Compound  Symmetry  System  Theory  Remark  Result
RhAsTe  P213  conduction-band electrons  HSE06 with spin–orbit coupling  -  Seebeck coefficient at 900 K and a carrier concentration of 1e+18 cm⁻³ -65 μV/K; Seebeck coefficient at 900 K and a carrier concentration of 1e+19 cm⁻³ -560 μV/K; Seebeck coefficient at 900 K and a carrier concentration of 1e+20 cm⁻³ -386 μV/K; Seebeck coefficient at 900 K and a carrier concentration of 1e+21 cm⁻³ -192 μV/K
Ag3TiF7  R3m  -  r²SCAN  -  average second-order on-site IFC of Ag atoms 64 N/m; average second-order on-site IFC of Ti atoms 420 N/m; average second-order on-site IFC of F atoms 110 N/m
AgCr4SnSe8  F-43m  for T = 300 K  r²SCAN  -  Λ_median of heat-carrying phonons 59 nm; median group velocity of heat-carrying phonons 1.8 km s⁻¹; median phonon scattering time for heat-carrying modes 24 ps
delafossite CuGaO2  R-3m  -  r²SCAN with spin–orbit coupling  The undoped crystal's own electrons and holes change the coefficient by 10 μV/K or more up to 10¹⁸ per cm³ at 900 K, and the second set's often at heavier doping and lower temperature too. Those values hang on the gap, and on giving electrons and holes the same relaxation time. r2SCAN usually makes a gap too narrow. HSE06 gives these bands a gap of 2.43 eV  intrinsic a-axis conductivity normalised by the relaxation time τ at 900 K 0.0069 ×10¹⁸ per Ω m s; ratio of c-axis electrical conductivity to relaxation time at 900 K without doping 0.0079 ×10¹⁸ per Ω m s
Ca2MnAs2  Cmc21  -  r²SCAN and PBEsol+U  -  electronic part of the relative permittivity (εel) 9.67; ionic dielectric constant ε_ion 6.28; real part of the refractive index 3.11; n_max − n_min 0.063; sub-bandgap reflectance 0.263; clamped-ion polarisability 21.7 Å³ per formula unit
Bi2GeO5  Cm  -  r²SCAN  -  powder d_eff 4.37 pm/V; maximum SHG coefficient d for parallel pump and harmonic polarizations 7.99 pm/V; Miller coefficient 0.100 pm/V
PbVO3Cl  Pnma  p-type conduction  r²SCAN with spin–orbit coupling  -  Seebeck coefficient at 300 K and a carrier concentration of 1e+18 cm⁻³ 716 μV/K; Seebeck coefficient at 300 K and a carrier concentration of 1e+19 cm⁻³ 518 μV/K; Seebeck coefficient at 300 K and a carrier concentration of 1e+20 cm⁻³ 322 μV/K; Seebeck coefficient at 300 K and a carrier concentration of 1e+21 cm⁻³ 143 μV/K
T-yttrium orthotantalate  -  -  r²SCAN  -  ε(0) 19.1
Cu4CrSe4  I-42m  for T = 300 K  r²SCAN  metallic, and in good metals electrons carry most of the heat; the lattice part leaves out scattering by electrons, so may be too high  lattice thermal conductivity 2.8 W/(m K); isotopically pure lattice thermal conductivity 2.8 W/(m K); lattice thermal conductivity of a polycrystal with 100 nm grains 1.5 W/(m K); lattice thermal diffusivity αL 1.4 mm²/s; isochoric heat capacity Cv 2.03 MJ/(m³ K); Cv-weighted anharmonic phonon linewidth as % of frequency 4.6
Cd3O2S  Cc  -  HSE06 with spin–orbit coupling  -  Seebeck coefficient α at 600 K without doping -784 μV/K; Seebeck coefficient α at 900 K without doping -538 μV/K
Rh(SO4)F  P-1  conduction-band electrons  r²SCAN with spin–orbit coupling  -  maximum power factor divided by relaxation time at 300 K 20 ×10¹⁰ W/(m K² s); maximum power factor divided by relaxation time at 600 K 37 ×10¹⁰ W/(m K² s); maximum power factor divided by relaxation time at 900 K 46 ×10¹⁰ W/(m K² s)
LaO(O2)  Cmcm  -  r²SCAN  -  distance to the convex hull 59 meV/atom; E_coh 5.42 eV per atom; ρ 5.76 g cm⁻³
Mg4MnSe5  I-4  -  r²SCAN+rVV10 and HSE06  -  maximum polar LO phonon wavenumber 337 cm⁻¹
strontium astatide  P-3m1  for T = 300 K  r²SCAN+rVV10  -  median group velocity vg of the heat carriers in the direction of maximum thermal conductivity 0.82 km s⁻¹; κ-weighted median phonon lifetime for transport along the most conductive direction 12 ps
tetragonal platinous sulfide  -  conduction-band electrons  r²SCAN with spin–orbit coupling  The undoped crystal's own electrons and holes change the coefficient by 10 μV/K or more up to 10¹⁸ per cm³ at 600 K and up to 10¹⁹ at 900 K, and the second set's often at heavier doping and lower temperature too. Those values hang on the gap, and on giving electrons and holes the same relaxation time. r2SCAN usually makes a gap too narrow. HSE06 gives these bands a gap of 1.48 eV  Seebeck coefficient at 300 K and a carrier concentration of 1e+18 cm⁻³ -577 μV/K; Seebeck coefficient at 300 K and a carrier concentration of 1e+19 cm⁻³ -380 μV/K; Seebeck coefficient at 300 K and a carrier concentration of 1e+20 cm⁻³ -192 μV/K; Seebeck coefficient at 300 K and a carrier concentration of 1e+21 cm⁻³ -52 μV/K
BiIn3S4  Cc  -  r²SCAN  -  powder d_eff 41.5 pm/V; maximum SHG coefficient d for parallel pump and harmonic polarizations 78.2 pm/V; Miller coefficient 0.067 pm/V
Zn3Ta2O8  C2/c  for T = 600 K  r²SCAN  -  a-axis lattice thermal conductivity 3.2 W/(m K); b-axis lattice thermal conductivity 2.8 W/(m K); κph ∥ c 2.9 W/(m K)
CsGaTiO4  Cm  -  r²SCAN  -  phonon cutoff frequency 964 cm⁻¹; highest zone-centre LO frequency 964 cm⁻¹; average phonon wavenumber 334 cm⁻¹; Debye temperature θD from the average phonon frequency 641 K; maximum phonon gap 152 cm⁻¹; phonon zero-point energy EZP 62.2 meV/atom
BaSr(O2)2  C2/m  holes  r²SCAN with spin–orbit coupling  -  maximum power factor divided by relaxation time at 300 K 16 ×10¹⁰ W/(m K² s); maximum power factor divided by relaxation time at 600 K 42 ×10¹⁰ W/(m K² s); maximum power factor divided by relaxation time at 900 K 59 ×10¹⁰ W/(m K² s)
Ba5CaTe6  C2/m  for T = 600 K  r²SCAN+rVV10  -  50% thermal conductivity accumulation frequency at 100 nm grain size 43 cm⁻¹; 90% thermal conductivity accumulation frequency at 100 nm grain size 77 cm⁻¹
Co3Fe4(PO4)6  P-1  -  HSE  -  electronic part of the relative permittivity (εel) 3.48; real part of the refractive index 1.87; n_max − n_min 0.060; sub-bandgap reflectance 0.091; clamped-ion polarisability 44.3 Å³ per formula unit
rubidium manganate(VI)  Pnma  -  r²SCAN+U  -  1D u_rms(Rb) at 298 K 0.140 Å; 1D u_rms(Mn) at 298 K 0.112 Å; 1D u_rms(O) at 298 K 0.160 Å
La6Mg23C  Fm-3m  -  r²SCAN  -  electron–phonon coupling constant λ 0.56; percentage of the electron-phonon coupling constant λ from the three lowest branches 20 %; superconducting Tc 1.6 K; anisotropic Tc 1.7 K; McMillan superconducting critical temperature 1.9 K; Allen–Dynes Tc 1.9 K
thortveitite-type indium pyrosilicate  -  -  r²SCAN  -  average second-order on-site IFC of In atoms 267 N/m; average second-order on-site IFC of Si atoms 723 N/m; average second-order on-site IFC of O atoms 318 N/m